Calculated properties

With PBEsol+D3(BJ), we obtain for MgAl2F8 (C2/m) a volume of 13.1 Å3/atom.

Calculations on ordered Zn<sub>0.25</sub>Hg<sub>0.75</sub>S (Amm2, No. 38) with r2SCAN meta-GGA yield a volume of 24.3 Å3/atom.

Calculations on Cu<sub>2</sub>ZnCl<sub>4</sub> (P-42m, No. 111) with HSE06 hybrid DFT yield a volume of 22.6 Å3/atom.

With PET-MAD-S 1.6 (machine-learned potential), we obtain for ScHfAg<sub>4</sub> (P4/mmm, No. 123) a volume of 18.5 Å3/atom.

With r2SCAN meta-GGA, we obtain for KTlO2 (P-3m1) a volume of 16.0 Å3/atom.

Calculations on YScAu<sub>2</sub>Ge<sub>2</sub> (P3m1, No. 156) with DFT (PBEsol) yield a volume of 19.2 Å3/atom.

With DFT (PBEsol), we obtain for In2Al2SbAs3 (P-4m2) a volume of 26.8 Å3/atom.

Calculations on ZrGeSb (P4/nmm, No. 129) with DFT (PBEsol) yield a volume of 20.6 Å3/atom.

Calculations on Sc<sub>3</sub>Ir<sub>2</sub>Ga (P4/mmm, No. 123) with LAK yield a volume of 17.8 Å3/atom.

With vdW-DF, we obtain for BaMg<sub>2</sub>AgAl (I4mm, No. 107) (remark: doubtful: it relaxed to a cell whose proportions differ from the given one's by over 8%) a volume of 28.4 Å3/atom.

Calculations on Ca<sub>2</sub>ZnY (P4mm, No. 99) with TPSS yield a volume of 31.0 Å3/atom.

Calculations on Ru<sub>2</sub>AlP (P4/mmm, No. 123) with r2SCAN meta-GGA yield a volume of 12.7 Å3/atom.